Computed values

| compound | space group | theory | incompressibility [GPa] | observed |
|---|---|---|---|---|
| cubic PbHfO3 | Pm-3m | r²SCAN | 179 | PbHfO3 (orthorhombic perovskite, Pbam): bulk modulus 142 GPa |